Computed values

PBEsol+DMFT predicts that a substitutional Zr impurity at the La site (Zr_La) in NiLaSrO4 in Cmcm (1 in 4) has a largest lasting moment of a d shell in the paramagnet of 1.654 μB and a largest instantaneous moment of a d shell of 1.772 μB.
PBEsol+DMFT predicts that GaPt2Fe in I4/mmm has a largest lasting moment of a d shell in the paramagnet of 2.720 μB and a largest instantaneous moment of a d shell of 2.870 μB.
PBEsol+DMFT predicts that the neutral Zn vacancy (V_Zn) in ZnCo4Sc in F-43m (24-atom cell) has a largest lasting moment of a d shell in the paramagnet of 0.600 μB and a largest instantaneous moment of a d shell of 1.522 μB.
PBEsol+DMFT gives a (1 0 1) slab of Co2GdB2 in I4/mmm (9.9 Å film) a largest lasting moment of a d shell in the paramagnet of 0.110 μB, a largest instantaneous moment of a d shell of 1.417 μB and a mass enhancement of the quasiparticles of 1.161.
PBEsol+DMFT predicts that Fe4ScP2 in P42/mnm has a largest lasting moment of a d shell in the paramagnet of 0.480 μB, a largest instantaneous moment of a d shell of 1.787 μB and a mass enhancement of the quasiparticles of 1.605.
PBEsol+DMFT predicts that Ti2TaP in Cmcm has a largest lasting moment of a d shell in the paramagnet of 0.121 μB, a largest instantaneous moment of a d shell of 1.625 μB and a mass enhancement of the quasiparticles of 1.131.
PBEsol+DMFT predicts that Pt4Ni3Ga in C2/m has a largest lasting moment of a d shell in the paramagnet of 0.373 μB and a largest instantaneous moment of a d shell of 1.061 μB.
PBEsol+DMFT gives a substitutional Ga impurity at the Co site (Ga_Co) in CoFe7 in Pmmm (1 in 4) a largest lasting moment of a d shell in the paramagnet of 1.790 μB and a largest instantaneous moment of a d shell of 2.350 μB.
PBEsol+DMFT predicts that a neutral Rh-on-vanadium antisite (Rh_V) in Rh5VSc2B2 in P4/mbm (40-atom cell) has a largest lasting moment of a d shell in the paramagnet of 1.119 μB and a largest instantaneous moment of a d shell of 2.088 μB.
PBEsol+DMFT predicts that CoAuS2 in R-3m has a largest lasting moment of a d shell in the paramagnet of 0.055 μB and a largest instantaneous moment of a d shell of 1.257 μB.
PBEsol+DMFT predicts that AlIrFeTa in I-4m2 has a largest lasting moment of a d shell in the paramagnet of 1.104 μB and a largest instantaneous moment of a d shell of 1.897 μB.
PBEsol+DMFT predicts that a (100) film of Ti2In5 (about 10 Å thick, with Zn for the outermost In) has a largest lasting moment of a d shell in the paramagnet of 0.851 μB, a largest instantaneous moment of a d shell of 1.877 μB and a mass enhancement of the quasiparticles of 1.534.
PBEsol+DMFT predicts that TiRuFeGe in F-43m has a largest lasting moment of a d shell in the paramagnet of 0.027 μB and a largest instantaneous moment of a d shell of 1.653 μB.
PBEsol+DMFT gives Mn substituting for Al in Fe3Al in Fm-3m (1 in 8) a largest lasting moment of a d shell in the paramagnet of 2.803 μB and a largest instantaneous moment of a d shell of 3.175 μB.
PBEsol+DMFT gives MnK4Br6 in R-3c a largest lasting moment of a d shell in the paramagnet of 4.879 μB and a largest instantaneous moment of a d shell of 4.891 μB.
PBEsol+DMFT gives Cu substituting for Pd (8-fold site) in Ti3Pd4 in R-3 (1 in 16) a largest lasting moment of a d shell in the paramagnet of 0.262 μB and a largest instantaneous moment of a d shell of 1.651 μB.
PBEsol+DMFT gives Hf5TiN6 in P2/m a largest lasting moment of a d shell in the paramagnet of 0.163 μB and a largest instantaneous moment of a d shell of 1.458 μB.
PBEsol+DMFT predicts that a substitutional Ru impurity at the Mg site (Ru_Mg) in cubic dimagnesium germanide (1 in 32) has a largest lasting moment of a d shell in the paramagnet of 0.952 μB and a largest instantaneous moment of a d shell of 1.657 μB.
PBEsol+DMFT predicts that Ni2Co3Fe2 in C2/m has a largest lasting moment of a d shell in the paramagnet of 2.192 μB and a largest instantaneous moment of a d shell of 2.569 μB.
PBEsol+DMFT gives Sn2CrHf6 in P-62m a largest lasting moment of a d shell in the paramagnet of 0.262 μB, a largest instantaneous moment of a d shell of 1.991 μB and a mass enhancement of the quasiparticles of 1.048.
PBEsol+DMFT predicts that a (0 0 1) slab of CuCo6Ti5 in Immm (6.0 Å film) has a largest lasting moment of a d shell in the paramagnet of 0.194 μB, a largest instantaneous moment of a d shell of 1.647 μB and a mass enhancement of the quasiparticles of 1.341.
PBEsol+DMFT gives In15CrNi16 in Fm-3m a largest lasting moment of a d shell in the paramagnet of 4.156 μB and a largest instantaneous moment of a d shell of 4.273 μB.
PBEsol+DMFT predicts that a (1 0 0) slab of RhFeSrAs2 in I-4m2 (6.0 Å film) has a largest lasting moment of a d shell in the paramagnet of 2.098 μB and a largest instantaneous moment of a d shell of 2.426 μB.
PBEsol+DMFT gives Ta2Ti2C3 in C2/m a largest lasting moment of a d shell in the paramagnet of 0.077 μB, a largest instantaneous moment of a d shell of 1.535 μB and a mass enhancement of the quasiparticles of 1.066.
PBEsol+DMFT predicts that Fe2CaBa3O9 in P-3m1 has a largest lasting moment of a d shell in the paramagnet of 2.899 μB and a largest instantaneous moment of a d shell of 3.164 μB.
PBEsol+DMFT predicts that a substitutional Nb impurity at the Ta site (Nb_Ta) in TaZrSe2Te2 in P-3m1 (25% Nb) has a largest lasting moment of a d shell in the paramagnet of 0.304 μB and a largest instantaneous moment of a d shell of 1.793 μB.
PBEsol+DMFT predicts that Cu3Sr2O5 in Cmmm has a largest lasting moment of a d shell in the paramagnet of 0.337 μB and a largest instantaneous moment of a d shell of 0.906 μB.
PBEsol+DMFT gives Sc4FeAl3 in P4/mmm a largest lasting moment of a d shell in the paramagnet of 0.206 μB, a largest instantaneous moment of a d shell of 1.687 μB and a mass enhancement of the quasiparticles of 1.075.
PBEsol+DMFT predicts that a neutral Ru-on-P antisite (Ru_P) in RuSc6P2 in P31m (27-atom cell) has a largest lasting moment of a d shell in the paramagnet of 0.062 μB and a largest instantaneous moment of a d shell of 1.471 μB.
PBEsol+DMFT predicts that a (1 0 0) slab of Sn2Ni3Sb in Cmcm (5.9 Å film) has a largest lasting moment of a d shell in the paramagnet of 0.058 μB, a largest instantaneous moment of a d shell of 0.962 μB and a mass enhancement of the quasiparticles of 1.227.
PBEsol+DMFT gives a substitutional Sb impurity at the Au site (Sb_Au) in AuMn2CrN in P2 (1 in 6) a largest lasting moment of a d shell in the paramagnet of 3.143 μB and a largest instantaneous moment of a d shell of 3.406 μB.
PBEsol+DMFT predicts that Ni4Co2Fe3Mn3 in P4mm has a largest lasting moment of a d shell in the paramagnet of 2.245 μB and a largest instantaneous moment of a d shell of 2.826 μB.